With LAK, we obtain for HfTaCSi (R3m) (remark: doubtful: it includes the strain energy of another functional's geometry) an E_f of -0.49 eV per atom.
Calculations on CdP4 (P21/c) with r²SCAN yield an E_f of -0.14 eV per atom.
Calculations on a sheet of Zr4Se4TeS3 with PET-MAD-S 1.6 (machine-learned potential) yield an E_f of -1.59 eV per atom.
With GGA-PBE, we obtain for NbVGa6 (C2/m) an E_f of -0.22 eV per atom.
With GGA-PBE, we obtain for CoSb3 (Im-3) an E_f of -0.18 eV per atom. As measured, it has a formation enthalpy of -15 kcal/mol (298 K).
Calculations on ringwoodite (Mg2SiO4) with PBE+D4 (remark: doubtful: it includes the strain energy of another functional's geometry) yield an E_f of -2.76 eV per atom. Experimentally, Mg2SiO4 (Fd-3m) has a formation enthalpy of -2127 kJ/mol (ringwoodite, 298 K).
Calculations on Ti2PbSr3O9 (P4/mmm) with SevenNet-l3i5 (machine-learned potential) yield an E_f of -2.60 eV per atom.
With SevenNet-l3i5 (machine-learned potential), we obtain for GaAlCu2O4 (P-31m) an E_f of -1.70 eV per atom.